Compound & Space group & Case & Theory & Remark & Result & experiment \\
\hline
In4GaAl2P7 & Imm2 & neutral Al vacancy (site 1 of 2), 28-atom cell & r²SCAN+rVV10 & doubtful & calculated widest gap near the Fermi level 0.281 eV & - \\
SbBrCl$_3$ & P1, No. 1 & sulfur incorporated on the bromine sublattice (S$_{\mathrm{Br}}$) (site 1 of 2), substitution level 1/6 & r²SCANh & - & calculated widest gap near the Fermi level 1.955 eV; calculated gap between filled and empty levels 1.927 eV; net spin moment of the cell 1 μB; largest spin moment on one atom 0.548 μB & - \\
AgPS & Pnma & - & r²SCAN+D3(BJ) & - & calculated widest gap near the Fermi level 0.374 eV; calculated gap between filled and empty levels 0.374 eV & - \\
chalcopyrite silver aluminium selenide & - & - & PBEsol+SOC & - & calculated widest gap near the Fermi level 1.089 eV; calculated gap between filled and empty levels 1.089 eV & band gap 2.55 eV (chalcopyrite) \\